Simulation summary

We ran HSEsol+SOC on rhombohedral RbLi2InCl6 (11-20) (R-3) (9.6 Å slab) and found that its calculated lowest direct bandgap is 4.679 eV.

We ran PET-OMat-S (machine-learned potential) on orthorhombic CrPd5Au6 (001) (Immm) (17.9 Å slab) (remark: not the ground state) and found that its surface formation energy is 1.2 J m⁻².

When A15 Fe (001) (Pm-3n) (7.2 Å slab) is calculated with DFT-PBEsol, the surface formation energy is 2.9 J m⁻². Measurements on Fe (Im-3m) find a mean surface energy of 2.1 J/m² (generally measured just below the melting point).

We ran BEEF-vdW on Pd3Bi2S2 (I213) and found that its DOS within ~0.4 eV of E_F is 0.280 states/eV per atom.

We ran DFT-HSE06 on tetragonal Y2CoZn (P4/mmm) (remark: doubtful: it includes the strain energy of another functional's geometry) and found that its ΔE_f is -0.4 eV atom⁻¹.

When orthorhombic CaScNi2Al4 (010) (Amm2) (4.0 Å slab) is calculated with DFT-r2SCAN, the mean nearest-neighbor separation is 2.474 angstrom, the height difference between the highest and lowest nuclei in the film is 2.758 angstrom and the smallest interatomic separation is 2.386 angstrom.

When orthorhombic Zn2SiO5 (Imm2) is calculated with DFT-HSE06, the calculated largest spacing between adjacent energy levels near the Fermi level is 4.413 eV and the calculated HOMO-LUMO energy gap ΔE_HL is 4.413 eV.

When monoclinic Zn2Ge2Sb3As (C2) is calculated with DFT-HSE06, the mean atomic volume is 27 A^3/atom.

When a neutral lead monovacancy (V_Pb) (site 2 of 4) in triclinic Pb8S4Se3Te (P-1) (32-site supercell, all Δμ = 0 relative to the elemental phases) is calculated with DFT-r2SCAN, the energy of formation is 2.4 eV.

When monoclinic TlInSe (100) (C2/m) (10.8 Å slab) is calculated with DFT-r2SCAN, the surface formation energy is 0.2 J m⁻².

We ran DFT-HSE06 on cadmium at the gold position (Cd_Au) in rhombohedral Ca4AuAg2In (R-3m) (1 out of 4) and found that its DOS within ~0.4 eV of E_F is 0.465 states/eV per atom.

When scandium at the zirconium position (Sc_Zr) in monoclinic ZrTiTe4 (P2/m) (1 out of 4) is calculated with r²SCAN+rVV10, the energy of substitution is -0.4 eV.

When a (001)-oriented film of Ta2Pt4Ni3 (≈8-Å-thick layer with the outermost Ni substituted by Ru, indices in the ordered crystal's lattice basis) is calculated with DFT-HSE06, the calculated bandgap energy is 0.0 eV.

When tetragonal Ba4PBiO (100) (I4mm) (5.1 Å slab) is calculated with HISS+SOC, the calculated bandgap energy is 0.8 eV.

When orthorhombic Ge2STe (Pmc2_1) is calculated with rSCAN (remark: doubtful), the electron effective mass is 0.23 m₀.

When tetragonal MnCu3Al4 (110) (P4/mmm) (6.2 Å slab) is calculated with HISS, the work function Φ is 4.5 eV.